Simulation summary

At the HSE level, a C dangling bond (backed by three C, a C on a Si site of the top layer) with added CH3 near the interface of SiO2 on the polar faces of 4H-SiC (model 4) (1.1 Å into the 4H-SiC from interface 1, the Si face, (0001), of 4H-SiC against SiO2) (remark: one site in one model; the site was built around H, so may be tight; a lower structure may be missing; its depth differs with its charge; not checked against measurements) shows a binding energy (positive if bound) relative to a free CH3 radical (charge 0 before and after) of 2.71 eV, a binding energy (positive if bound) relative to a free CH3 radical (Fermi level at the VBM of 4H-SiC) of 1.23 eV, a binding energy (positive if bound) relative to a free CH3 radical (Fermi level at mid-gap of 4H-SiC) of 2.71 eV and a binding energy (positive if bound) relative to a free CH3 radical (Fermi level at the CBM of 4H-SiC) of 2.71 eV.
According to HISS, an N dangling bond (backed by two Si) with added CH3 near the interface of Si4O5N2 on Si(001) (4.5 Å into the amorphous Si4O5N2 from interface 2) (remark: one site in one model; the site was built around H, so may be tight; a lower structure may be missing; not checked against measurements) has a binding energy (positive if bound) relative to a free CH3 radical (charge 0 before and after) of 3.65 eV, a binding energy (positive if bound) relative to a free CH3 radical (Fermi level at the VBM of Si) of 3.60 eV, a binding energy (positive if bound) relative to a free CH3 radical (Fermi level at mid-gap of Si) of 2.89 eV and a binding energy (positive if bound) relative to a free CH3 radical (Fermi level at the CBM of Si) of 2.19 eV.